Calculated properties

formula & space group & case & functional & remark & result \\
\hline
SnNiCuAu & Ama2, No. 40 & - & PET-OMat-S (machine-learned potential) & - & G$_{Hill}$ 21.66 GPa; Young's modulus E in the Hill approximation 61.33 GPa; Voigt-Reuss-Hill Poisson ratio ν$_{VRH}$ 0.416; polycrystalline longitudinal sound velocity 3.574 km/s; polycrystalline transverse sound velocity 1.356 km/s; Debye temperature (elastic) 183.9 K \\
Co3Au7 & C2/m & - & MACE-MPA-0 (machine-learned potential) & - & volume 16.3 Å3/atom \\
V$_{2}$HfSSe$_{5}$ & P3m1, No. 156 & - & rev-vdW-DF2 & - & formation enthalpy -0.91 eV atom⁻¹ \\
Cu2RhF6 & R-3 & - & r2SCAN+D3(BJ) & - & net magnetic moment μ 0.11 μB/atom \\
Mg3HgZn2S6 & P1 & P1 order with 47% unlike pairs & PET-MAD-S 1.6 (machine-learned potential) & - & energy difference ΔE with respect to the Cm arrangement having 33% dissimilar-atom pairs 0.809 meV per atom \\
AgCs$_{5}$O$_{2}$Te & P4/mmm, No. 123 & - & GGA-PBEsol & - & bulk modulus 20 GPa \\
Ag$_{4}$Cu$_{5}$ & I4/m, No. 87 & - & EAM (force field) & without LO-TO splitting & highest Γ-point phonon frequency 206 cm-1 \\
Ti$_{3}$Ta$_{2}$ZrGe$_{2}$Si & Amm2, No. 38 & - & r2SCAN-L & doubtful: it includes the strain energy of another functional's geometry & formation enthalpy -0.61 eV atom⁻¹ \\